Relaxed structures from a DFT study of Ag at the Σ9 (221)[1-10] symmetric tilt grain boundary in fcc Rh

They can include metastable forms and reference structures, such as a clean host or a free molecule. Learned potentials proposed many of the starting structures, and made any amorphous part.

A periodic cell (AgRh151), relaxed in r2SCAN with the first 24 atoms held:
152
Lattice="5.3749 8.0623 0 -5.3749 8.0623 0 0 0 24.6096" pbc="T T T"
Rh 0.672 2.05 0.546
Rh -2.016 10.112 0.546
Rh 0.672 10.112 0.546
Rh 3.359 10.112 0.546
Rh -0.672 4.211 1.101
Rh 2.016 4.21 1.101
Rh -0.672 12.273 1.101
Rh 2.016 12.273 1.101
Rh -2.016 6.545 1.684
Rh 0.672 6.545 1.684
Rh 3.359 6.545 1.684
Rh 0.672 14.607 1.684
Rh -0.672 2.514 22.925
Rh -3.359 10.576 22.925
Rh -0.672 10.576 22.925
Rh 2.016 10.576 22.925
Rh -4.703 8.241 23.508
Rh -2.016 8.241 23.508
Rh 0.672 8.241 23.508
Rh 3.359 8.241 23.508
Rh -3.359 6.081 24.064
Rh -0.672 6.081 24.064
Rh 2.016 6.081 24.064
Rh -0.672 14.143 24.064
Rh -3.36 8.726 2.359
Rh -0.673 8.726 2.359
Rh 2.015 8.726 2.362
Rh 4.702 8.726 2.361
Rh 0.672 2.914 3.01
Rh -2.016 10.976 3.016
Rh 0.671 10.977 3.01
Rh 3.359 10.978 3.01
Rh -3.359 5.16 3.606
Rh -0.672 5.16 3.607
Rh 2.014 5.161 3.605
Rh -0.672 13.223 3.604
Rh -4.704 7.382 4.239
Rh -2.017 7.381 4.24
Rh 0.67 7.382 4.24
Rh 3.358 7.382 4.245
Rh -0.674 1.559 4.898
Rh -3.363 9.615 4.898
Rh -0.67 9.615 4.898
Rh 2.016 9.622 4.898
Rh -2.015 3.817 5.514
Rh 0.67 3.816 5.514
Rh -2.015 11.875 5.504
Rh 0.675 11.879 5.514
Rh -3.359 6.036 6.147
Rh -0.673 6.036 6.148
Rh 2.016 6.036 6.146
Rh -0.672 14.098 6.146
Rh -4.701 8.258 6.774
Rh -2.016 8.253 6.78
Rh 0.668 8.259 6.774
Rh 3.358 8.256 6.781
Rh -0.674 2.452 7.396
Rh -3.361 10.51 7.387
Rh -0.669 10.51 7.387
Rh 2.019 10.514 7.396
Rh -2.016 12.739 8.014
Rh -2.015 4.695 8.052
Rh 0.678 4.697 8.058
Rh 0.666 12.759 8.057
Rh -3.359 6.911 8.692
Rh -0.671 6.911 8.692
Rh 2.002 6.924 8.678
Rh -0.659 14.986 8.678
Rh 0.666 1.091 9.286
Rh 3.359 9.143 9.29
Rh -2.016 9.16 9.284
Rh 0.677 9.153 9.286
Rh -0.679 3.346 9.93
Rh 1.981 3.306 9.896
Rh -0.639 11.369 9.896
Rh 2.021 11.409 9.93
Rh -2.016 5.529 10.637
Rh 0.623 5.521 10.637
Rh 0.719 13.584 10.636
Ag 3.358 5.477 10.668
Rh -3.356 7.885 11.197
Rh -0.675 7.885 11.197
Rh 2.003 7.895 11.215
Rh 4.715 7.894 11.214
Rh 0.667 1.977 11.764
Rh 0.672 10.041 11.765
Rh 3.357 10.046 11.763
Rh -2.017 10.065 11.753
Rh -3.356 6.044 12.866
Rh -0.682 6.045 12.866
Rh 1.98 6.08 12.892
Rh -0.643 14.142 12.892
Rh -2.018 3.87 13.402
Rh 0.676 3.883 13.382
Rh 0.665 11.946 13.383
Rh -2.017 11.955 13.413
Rh -0.676 1.54 13.996
Rh -3.36 9.61 13.993
Rh -0.68 9.611 13.993
Rh 2.011 9.601 13.995
Rh -4.695 7.423 14.693
Rh -2.017 7.421 14.681
Rh 0.659 7.423 14.693
Rh 3.357 7.416 14.682
Rh -3.36 5.158 15.322
Rh -0.674 5.157 15.321
Rh 2.014 5.16 15.329
Rh -0.672 13.222 15.329
Rh 0.671 2.916 15.915
Rh -2.017 10.979 15.926
Rh 0.67 10.978 15.916
Rh 3.358 10.975 15.918
Rh -3.36 8.754 16.555
Rh -0.673 8.754 16.556
Rh 2.013 8.755 16.56
Rh 4.703 8.755 16.56
Rh -2.016 6.507 17.214
Rh 0.67 6.509 17.218
Rh 3.358 6.509 17.216
Rh 0.672 14.571 17.218
Rh -0.675 4.246 17.827
Rh 2.012 4.247 17.832
Rh -0.674 12.309 17.832
Rh 2.013 12.308 17.827
Rh 0.671 2.029 18.463
Rh -2.017 10.094 18.465
Rh 0.67 10.091 18.463
Rh 3.358 10.09 18.462
Rh -3.358 7.871 19.094
Rh -0.673 7.871 19.094
Rh 2.015 7.87 19.095
Rh 4.703 7.87 19.095
Rh -2.018 5.608 19.708
Rh 0.669 5.608 19.709
Rh 3.357 5.608 19.71
Rh 0.671 13.67 19.709
Rh -0.675 3.368 20.369
Rh 2.012 3.368 20.371
Rh -0.673 11.43 20.371
Rh 2.014 11.43 20.369
Rh 0.67 1.142 21
Rh -2.017 9.204 21
Rh 0.67 9.204 21
Rh 3.358 9.203 21
Rh -3.361 6.955 21.598
Rh -0.674 6.955 21.598
Rh 2.014 6.955 21.598
Rh -0.673 15.017 21.598
Rh -2.017 4.703 22.248
Rh 0.67 4.703 22.248
Rh -2.017 12.766 22.249
Rh 0.67 12.765 22.248

A periodic cell (AgRh151), relaxed in r2SCAN with the first 24 atoms held:
152
Lattice="5.3749 8.0623 0 -5.3749 8.0623 0 0 0 24.6096" pbc="T T T"
Rh 0.672 2.05 0.546
Rh -2.016 10.112 0.546
Rh 0.672 10.112 0.546
Rh 3.359 10.112 0.546
Rh -0.672 4.211 1.101
Rh 2.016 4.21 1.101
Rh -0.672 12.273 1.101
Rh 2.016 12.273 1.101
Rh -2.016 6.545 1.684
Rh 0.672 6.545 1.684
Rh 3.359 6.545 1.684
Rh 0.672 14.607 1.684
Rh -0.672 2.514 22.925
Rh -3.359 10.576 22.925
Rh -0.672 10.576 22.925
Rh 2.016 10.576 22.925
Rh -4.703 8.241 23.508
Rh -2.016 8.241 23.508
Rh 0.672 8.241 23.508
Rh 3.359 8.241 23.508
Rh -3.359 6.081 24.064
Rh -0.672 6.081 24.064
Rh 2.016 6.081 24.064
Rh -0.672 14.143 24.064
Rh -3.36 8.733 2.362
Rh -0.673 8.731 2.361
Rh 2.014 8.733 2.362
Rh 4.702 8.733 2.362
Rh 0.671 2.925 3.01
Rh -2.015 10.987 3.01
Rh 0.669 10.988 3.01
Rh 3.359 10.987 3.011
Rh -3.36 5.173 3.607
Rh -0.672 5.172 3.608
Rh 2.016 5.173 3.606
Rh -0.672 13.236 3.612
Rh -4.703 7.398 4.242
Rh -2.018 7.396 4.243
Rh 0.671 7.397 4.244
Rh 3.357 7.398 4.242
Rh -0.673 1.576 4.9
Rh -3.36 9.638 4.896
Rh -0.673 9.635 4.899
Rh 2.014 9.638 4.896
Rh -2.015 3.838 5.514
Rh 0.672 3.838 5.514
Rh -2.019 11.893 5.519
Rh 0.676 11.893 5.518
Rh -3.361 6.061 6.148
Rh -0.672 6.06 6.148
Rh 2.017 6.061 6.149
Rh -0.672 14.118 6.139
Rh -4.706 8.28 6.782
Rh -2.018 8.279 6.782
Rh 0.672 8.279 6.782
Rh 3.361 8.281 6.783
Rh -0.672 2.477 7.399
Rh -3.358 10.542 7.391
Rh -0.672 10.541 7.396
Rh 2.014 10.543 7.39
Rh -2.016 4.728 8.049
Rh 0.673 4.728 8.049
Rh -2.015 12.787 8.05
Rh 0.672 12.787 8.05
Rh -0.672 6.948 8.693
Rh -3.369 6.952 8.704
Rh 2.024 6.952 8.705
Rh -0.672 15.005 8.672
Rh 0.685 1.151 9.275
Rh -2.014 9.192 9.287
Rh 0.67 9.192 9.287
Rh 3.345 9.214 9.275
Rh -0.672 3.382 9.928
Rh 2.021 3.389 9.926
Rh -0.672 11.448 9.925
Rh 2.01 11.453 9.925
Rh -2.02 5.572 10.612
Rh 0.673 5.572 10.612
Rh 3.347 5.552 10.616
Rh 0.682 13.614 10.617
Rh -3.324 7.911 11.222
Rh -0.672 7.907 11.215
Rh 1.98 7.911 11.223
Ag 4.702 7.894 11.309
Rh -2.015 10.076 11.749
Rh 0.668 10.076 11.749
Rh 0.683 2.07 11.754
Rh 3.345 10.133 11.754
Rh -3.367 5.992 12.847
Rh -0.675 6.006 12.848
Rh 2.017 5.99 12.847
Rh -0.676 13.947 12.868
Rh -2.015 3.861 13.439
Rh 0.668 3.861 13.439
Rh -2.032 11.872 13.448
Rh 0.686 11.873 13.446
Rh -0.677 1.52 13.995
Rh -3.368 9.549 13.97
Rh 2.016 9.549 13.969
Rh -0.675 9.55 13.978
Rh -4.716 7.371 14.661
Rh -2.023 7.379 14.669
Rh 0.677 7.379 14.67
Rh 3.369 7.371 14.661
Rh -3.364 5.136 15.335
Rh -0.673 5.136 15.324
Rh 2.018 5.135 15.335
Rh -0.673 13.178 15.347
Rh 0.672 2.882 15.925
Rh -2.02 10.931 15.928
Rh 0.673 10.932 15.928
Rh 3.356 10.945 15.925
Rh -3.366 8.715 16.548
Rh 2.021 8.716 16.548
Rh 4.702 8.719 16.548
Rh -0.673 8.715 16.552
Rh -2.016 6.486 17.216
Rh 0.671 6.486 17.216
Rh 3.36 6.483 17.217
Rh 0.669 14.546 17.217
Rh -0.675 4.225 17.827
Rh 2.013 4.221 17.829
Rh -0.674 12.277 17.832
Rh 2.013 12.284 17.828
Rh 0.669 2.005 18.46
Rh -2.019 10.062 18.46
Rh 0.672 10.062 18.46
Rh 3.358 10.067 18.459
Rh -3.361 7.851 19.096
Rh -0.672 7.85 19.096
Rh 2.017 7.851 19.096
Rh 4.703 7.851 19.095
Rh -2.018 5.59 19.707
Rh 0.67 5.59 19.707
Rh 3.358 5.589 19.708
Rh 0.668 13.651 19.708
Rh -0.674 3.352 20.367
Rh 2.013 3.351 20.367
Rh -0.674 11.412 20.369
Rh 2.013 11.414 20.367
Rh 0.67 1.13 21.001
Rh -2.017 9.191 21.002
Rh 0.67 9.191 21.001
Rh 3.358 9.192 21
Rh -3.361 6.945 21.597
Rh -0.673 6.945 21.597
Rh 2.014 6.945 21.597
Rh -0.673 15.008 21.598
Rh -2.017 4.696 22.246
Rh 0.671 4.697 22.246
Rh -2.017 12.758 22.246
Rh 0.671 12.758 22.247

A periodic cell (AgRh151), relaxed in r2SCAN with the first 24 atoms held:
152
Lattice="5.3749 8.0623 0 -5.3749 8.0623 0 0 0 24.6096" pbc="T T T"
Rh 0.672 2.05 0.546
Rh -2.016 10.112 0.546
Rh 0.672 10.112 0.546
Rh 3.359 10.112 0.546
Rh -0.672 4.211 1.101
Rh 2.016 4.21 1.101
Rh -0.672 12.273 1.101
Rh 2.016 12.273 1.101
Rh -2.016 6.545 1.684
Rh 0.672 6.545 1.684
Rh 3.359 6.545 1.684
Rh 0.672 14.607 1.684
Rh -0.672 2.514 22.925
Rh -3.359 10.576 22.925
Rh -0.672 10.576 22.925
Rh 2.016 10.576 22.925
Rh -4.703 8.241 23.508
Rh -2.016 8.241 23.508
Rh 0.672 8.241 23.508
Rh 3.359 8.241 23.508
Rh -3.359 6.081 24.064
Rh -0.672 6.081 24.064
Rh 2.016 6.081 24.064
Rh -0.672 14.143 24.064
Rh -3.36 8.73 2.365
Rh -0.673 8.733 2.37
Rh 2.015 8.73 2.364
Rh 4.702 8.73 2.364
Rh 0.671 2.92 3.011
Rh -2.018 10.984 3.009
Rh 0.672 10.984 3.009
Rh 3.358 10.983 3.011
Rh -3.36 5.166 3.605
Rh -0.673 5.165 3.606
Rh 2.015 5.167 3.605
Rh -0.673 13.228 3.61
Rh -4.705 7.391 4.243
Rh -2.021 7.384 4.246
Rh 0.675 7.384 4.245
Rh 3.359 7.392 4.243
Rh -0.673 1.569 4.9
Rh -3.36 9.633 4.901
Rh -0.673 9.626 4.886
Rh 2.014 9.634 4.901
Rh -2.015 3.827 5.518
Rh 0.672 3.827 5.518
Rh -2.014 11.89 5.519
Rh 0.671 11.889 5.52
Rh -3.359 6.048 6.147
Rh -0.672 6.049 6.147
Rh 2.014 6.049 6.147
Rh -0.673 14.111 6.147
Rh -4.705 8.273 6.78
Rh -2.015 8.272 6.779
Rh 0.669 8.272 6.779
Rh 3.358 8.273 6.78
Rh -0.672 2.464 7.399
Rh -3.354 10.531 7.408
Rh -0.673 10.515 7.375
Rh 2.009 10.532 7.408
Rh -2.035 12.783 8.044
Rh 0.691 12.784 8.044
Rh -2.012 4.708 8.054
Rh 0.669 4.708 8.054
Rh -3.356 6.935 8.681
Rh -0.672 6.93 8.689
Rh 2.011 6.935 8.681
Rh -0.673 14.987 8.69
Rh 0.669 1.112 9.293
Rh -2.031 9.161 9.286
Rh 0.686 9.162 9.287
Rh 3.36 9.175 9.293
Rh -0.672 3.368 9.946
Rh 1.96 3.365 9.943
Rh 2.07 11.427 9.942
Ag -0.672 11.454 10.025
Rh -2.017 5.555 10.622
Rh 0.672 5.555 10.622
Rh 3.333 5.62 10.614
Rh 0.697 13.684 10.613
Rh -3.362 7.872 11.199
Rh -0.672 7.891 11.192
Rh 2.017 7.872 11.2
Rh 4.702 7.893 11.211
Rh 0.672 1.98 11.768
Rh -2.046 9.994 11.797
Rh 0.699 9.996 11.797
Rh 3.355 10.043 11.767
Rh -0.675 14.064 12.844
Rh -3.359 6.007 12.859
Rh -0.675 6.018 12.851
Rh 2.01 6.007 12.859
Rh -2.016 3.855 13.409
Rh 0.67 3.855 13.409
Rh -2.02 11.911 13.412
Rh 0.673 11.91 13.412
Rh -0.676 1.516 13.995
Rh -3.368 9.582 14.006
Rh -0.676 9.58 13.998
Rh 2.017 9.582 14.006
Rh -4.707 7.389 14.671
Rh -2.018 7.394 14.674
Rh 0.671 7.394 14.674
Rh 3.36 7.389 14.672
Rh -3.359 5.145 15.326
Rh -0.673 5.145 15.32
Rh 2.014 5.144 15.326
Rh -0.672 13.206 15.317
Rh 0.67 2.896 15.92
Rh -2.018 10.961 15.923
Rh 0.671 10.961 15.923
Rh 3.358 10.958 15.92
Rh -3.362 8.733 16.554
Rh -0.672 8.734 16.552
Rh 2.016 8.733 16.554
Rh 4.702 8.732 16.552
Rh -2.016 6.495 17.213
Rh 0.671 6.495 17.213
Rh 3.359 6.493 17.213
Rh 0.671 14.556 17.213
Rh -0.675 4.234 17.826
Rh 2.012 4.234 17.828
Rh -0.675 12.296 17.826
Rh 2.014 12.296 17.828
Rh 0.67 2.015 18.46
Rh -2.017 10.077 18.46
Rh 0.671 10.077 18.46
Rh 3.358 10.077 18.459
Rh -3.359 7.859 19.094
Rh -0.672 7.859 19.092
Rh 2.016 7.859 19.095
Rh 4.703 7.859 19.093
Rh -2.018 5.599 19.708
Rh 0.67 5.599 19.708
Rh 3.357 5.599 19.707
Rh 0.67 13.661 19.707
Rh -0.674 3.359 20.366
Rh 2.013 3.359 20.367
Rh -0.674 11.421 20.367
Rh 2.013 11.422 20.367
Rh 0.67 1.135 21
Rh -2.017 9.197 21
Rh 0.671 9.197 21
Rh 3.358 9.197 21
Rh -3.361 6.949 21.599
Rh 2.014 6.949 21.599
Rh -0.673 6.95 21.598
Rh -0.673 15.012 21.598
Rh -2.017 4.699 22.245
Rh 0.67 4.7 22.245
Rh -2.017 12.762 22.246
Rh 0.67 12.762 22.246

A periodic cell (AgRh151), relaxed in r2SCAN with the first 24 atoms held:
152
Lattice="5.3749 8.0623 0 -5.3749 8.0623 0 0 0 24.6096" pbc="T T T"
Rh 0.672 2.05 0.546
Rh -2.016 10.112 0.546
Rh 0.672 10.112 0.546
Rh 3.359 10.112 0.546
Rh -0.672 4.211 1.101
Rh 2.016 4.21 1.101
Rh -0.672 12.273 1.101
Rh 2.016 12.273 1.101
Rh -2.016 6.545 1.684
Rh 0.672 6.545 1.684
Rh 3.359 6.545 1.684
Rh 0.672 14.607 1.684
Rh -0.672 2.514 22.925
Rh -3.359 10.576 22.925
Rh -0.672 10.576 22.925
Rh 2.016 10.576 22.925
Rh -4.703 8.241 23.508
Rh -2.016 8.241 23.508
Rh 0.672 8.241 23.508
Rh 3.359 8.241 23.508
Rh -3.359 6.081 24.064
Rh -0.672 6.081 24.064
Rh 2.016 6.081 24.064
Rh -0.672 14.143 24.064
Rh -3.361 8.726 2.36
Rh -0.673 8.725 2.361
Rh 2.015 8.727 2.36
Rh 4.702 8.728 2.362
Rh 0.671 2.918 3.01
Rh -2.02 10.974 3.014
Rh 0.676 10.974 3.013
Rh 3.36 10.981 3.01
Rh -3.359 5.164 3.607
Rh -0.672 5.163 3.608
Rh 2.014 5.164 3.608
Rh -0.672 13.222 3.601
Rh -4.704 7.387 4.242
Rh -2.017 7.384 4.244
Rh 0.67 7.384 4.244
Rh 3.357 7.387 4.241
Rh -0.673 1.564 4.899
Rh -3.358 9.626 4.895
Rh -0.673 9.624 4.9
Rh 2.012 9.626 4.895
Rh -2.014 3.824 5.516
Rh 0.672 3.825 5.516
Rh -2.015 11.883 5.514
Rh 0.673 11.883 5.513
Rh -0.672 6.042 6.149
Rh -0.673 14.098 6.118
Rh -3.371 6.047 6.158
Rh 2.025 6.046 6.158
Rh -4.686 8.284 6.765
Rh -2.015 8.262 6.782
Rh 0.67 8.262 6.782
Rh 3.339 8.285 6.765
Rh -0.672 2.449 7.402
Rh -3.361 10.517 7.395
Rh -0.671 10.521 7.397
Rh 2.018 10.518 7.396
Rh -2.036 12.731 8.042
Rh 0.691 12.731 8.043
Rh -2.015 4.697 8.056
Rh 0.671 4.697 8.056
Rh -3.316 6.919 8.703
Rh -0.672 6.921 8.698
Rh 1.971 6.919 8.704
Ag -0.672 14.975 8.745
Rh 0.691 1.139 9.306
Rh -2.013 9.174 9.29
Rh 0.671 9.173 9.29
Rh 3.342 9.201 9.306
Rh -0.672 3.368 9.937
Rh 2.017 3.364 9.939
Rh -0.672 11.435 9.933
Rh 2.014 11.427 9.939
Rh -2.016 5.542 10.635
Rh 0.669 5.542 10.636
Rh 3.341 5.497 10.691
Rh 0.688 13.56 10.69
Rh -3.366 7.883 11.194
Rh -0.671 7.886 11.205
Rh 2.023 7.883 11.195
Rh 4.703 7.94 11.309
Rh 0.682 2.008 11.763
Rh -2.015 10.044 11.759
Rh 0.667 10.045 11.759
Rh 3.346 10.07 11.763
Rh -3.354 6.034 12.868
Rh -0.675 6.029 12.862
Rh 2.004 6.035 12.869
Rh -0.675 14.093 12.864
Rh -2.016 3.868 13.412
Rh 0.669 3.868 13.413
Rh -2.018 11.931 13.395
Rh 0.672 11.93 13.396
Rh -0.676 1.515 13.977
Rh -3.36 9.59 13.992
Rh -0.676 9.591 13.989
Rh 2.008 9.59 13.992
Rh -4.703 7.406 14.683
Rh -2.016 7.407 14.679
Rh 0.669 7.407 14.679
Rh 3.356 7.406 14.684
Rh -3.36 5.151 15.324
Rh -0.673 5.153 15.327
Rh 2.014 5.151 15.324
Rh -0.673 13.212 15.319
Rh 0.668 2.902 15.917
Rh -2.018 10.968 15.916
Rh 0.671 10.967 15.916
Rh 3.359 10.964 15.917
Rh -3.359 8.744 16.555
Rh -0.673 8.746 16.556
Rh 2.014 8.745 16.555
Rh 4.702 8.743 16.556
Rh -2.016 6.502 17.215
Rh 0.671 6.502 17.215
Rh 3.359 6.5 17.214
Rh 0.671 14.563 17.214
Rh -0.675 4.238 17.826
Rh 2.012 4.238 17.826
Rh -0.675 12.302 17.824
Rh 2.013 12.301 17.826
Rh 0.671 2.021 18.461
Rh -2.018 10.085 18.461
Rh 0.671 10.085 18.461
Rh 3.358 10.084 18.461
Rh -3.359 7.864 19.094
Rh -0.672 7.865 19.094
Rh 2.015 7.864 19.094
Rh 4.703 7.864 19.094
Rh -2.018 5.602 19.707
Rh 0.67 5.602 19.707
Rh 3.357 5.602 19.707
Rh 0.669 13.664 19.707
Rh -0.674 3.363 20.368
Rh 2.014 3.363 20.368
Rh -0.674 11.426 20.368
Rh 2.013 11.425 20.368
Rh 0.671 1.137 21
Rh -2.017 9.2 20.999
Rh 0.67 9.2 20.999
Rh 3.358 9.2 21
Rh -3.361 6.951 21.597
Rh -0.673 6.952 21.598
Rh 2.014 6.951 21.597
Rh -0.673 15.014 21.597
Rh -2.017 4.701 22.247
Rh 0.67 4.701 22.247
Rh -2.017 12.763 22.248
Rh 0.67 12.763 22.248

A periodic cell (AgRh151), relaxed in r2SCAN with the first 24 atoms held:
152
Lattice="5.3749 8.0623 0 -5.3749 8.0623 0 0 0 24.6096" pbc="T T T"
Rh 0.672 2.05 0.546
Rh -2.016 10.112 0.546
Rh 0.672 10.112 0.546
Rh 3.359 10.112 0.546
Rh -0.672 4.211 1.101
Rh 2.016 4.21 1.101
Rh -0.672 12.273 1.101
Rh 2.016 12.273 1.101
Rh -2.016 6.545 1.684
Rh 0.672 6.545 1.684
Rh 3.359 6.545 1.684
Rh 0.672 14.607 1.684
Rh -0.672 2.514 22.925
Rh -3.359 10.576 22.925
Rh -0.672 10.576 22.925
Rh 2.016 10.576 22.925
Rh -4.703 8.241 23.508
Rh -2.016 8.241 23.508
Rh 0.672 8.241 23.508
Rh 3.359 8.241 23.508
Rh -3.359 6.081 24.064
Rh -0.672 6.081 24.064
Rh 2.016 6.081 24.064
Rh -0.672 14.143 24.064
Rh -3.362 8.73 2.361
Rh -0.672 8.73 2.361
Rh 2.015 8.73 2.365
Rh 4.702 8.729 2.364
Rh 0.67 2.921 3.009
Rh -2.016 10.984 3.01
Rh 0.672 10.983 3.008
Rh 3.358 10.981 3.01
Rh -3.361 5.165 3.609
Rh -0.671 5.165 3.609
Rh 2.016 5.171 3.606
Rh -0.673 13.233 3.606
Rh -4.706 7.393 4.247
Rh -2.017 7.387 4.233
Rh 0.671 7.394 4.246
Rh 3.357 7.392 4.246
Rh -0.673 1.569 4.903
Rh -3.361 9.635 4.896
Rh -0.672 9.635 4.897
Rh 2.015 9.631 4.903
Rh -2.015 3.83 5.518
Rh 0.667 3.835 5.508
Rh -2.015 11.899 5.511
Rh 0.678 11.897 5.508
Rh -3.36 6.05 6.15
Rh -0.672 6.051 6.149
Rh 2.016 6.055 6.152
Rh -0.674 14.118 6.152
Rh -2.018 8.256 6.737
Rh -4.694 8.276 6.792
Rh 0.659 8.276 6.792
Rh 3.357 8.274 6.786
Rh -0.673 2.47 7.401
Rh 2.018 10.532 7.401
Rh -3.385 10.563 7.367
Rh -0.646 10.563 7.367
Rh -2.015 4.71 8.057
Rh 0.673 4.709 8.053
Rh -2.015 12.762 8.06
Rh 0.671 12.772 8.053
Rh -3.379 6.907 8.695
Rh -0.655 6.907 8.695
Rh 2.015 6.933 8.701
Rh -0.674 14.995 8.701
Rh 0.631 1.117 9.299
Ag -2.016 9.193 9.258
Rh 0.712 9.18 9.298
Rh 3.359 9.183 9.297
Rh -0.672 3.379 9.942
Rh 2.016 11.442 9.941
Rh 1.996 3.404 9.963
Rh -0.653 11.466 9.962
Rh -2.017 5.574 10.617
Rh 0.667 5.565 10.627
Rh 3.357 5.564 10.624
Rh 0.674 13.627 10.626
Rh 2.019 7.893 11.222
Rh 4.699 7.893 11.221
Rh -3.359 7.891 11.259
Rh -0.673 7.891 11.26
Rh 0.672 1.992 11.758
Rh -2.017 10.08 11.764
Rh 0.668 10.055 11.758
Rh 3.357 10.059 11.762
Rh -3.366 5.999 12.86
Rh -0.672 5.998 12.859
Rh 2.014 6.005 12.856
Rh -0.677 14.068 12.856
Rh 0.675 3.844 13.42
Rh -2.017 3.857 13.411
Rh -2.017 11.909 13.438
Rh 0.665 11.907 13.42
Rh -0.677 1.508 13.984
Rh -3.365 9.565 13.99
Rh -0.675 9.565 13.99
Rh 2.012 9.57 13.983
Rh -4.706 7.386 14.677
Rh -2.017 7.383 14.673
Rh 0.671 7.386 14.677
Rh 3.358 7.388 14.672
Rh -3.362 5.137 15.327
Rh -0.671 5.137 15.327
Rh 2.015 5.14 15.328
Rh -0.673 13.202 15.328
Rh 0.67 2.888 15.92
Rh -2.017 10.948 15.922
Rh 0.671 10.95 15.92
Rh 3.358 10.952 15.918
Rh -3.36 8.728 16.554
Rh -0.673 8.728 16.554
Rh 2.015 8.729 16.551
Rh 4.703 8.729 16.551
Rh -2.016 6.489 17.215
Rh 0.671 6.49 17.216
Rh 3.359 6.491 17.215
Rh 0.671 14.553 17.216
Rh -0.675 4.228 17.827
Rh 2.013 4.229 17.828
Rh -0.675 12.291 17.828
Rh 2.013 12.29 17.828
Rh 0.67 2.011 18.461
Rh -2.017 10.073 18.461
Rh 0.671 10.073 18.461
Rh 3.358 10.074 18.459
Rh -3.359 7.856 19.095
Rh -0.672 7.856 19.095
Rh 2.015 7.856 19.094
Rh 4.703 7.856 19.094
Rh -2.018 5.595 19.708
Rh 0.67 5.595 19.708
Rh 3.357 5.595 19.707
Rh 0.67 13.657 19.708
Rh -0.674 3.356 20.367
Rh 2.013 3.356 20.367
Rh -0.674 11.418 20.367
Rh 2.013 11.418 20.368
Rh 0.67 1.133 21
Rh -2.017 9.195 21.001
Rh 0.671 9.195 21
Rh 3.358 9.195 20.999
Rh -3.361 6.948 21.598
Rh -0.673 6.948 21.598
Rh 2.014 6.948 21.598
Rh -0.673 15.01 21.598
Rh -2.017 4.698 22.247
Rh 0.67 4.698 22.247
Rh -2.017 12.761 22.247
Rh 0.67 12.76 22.247
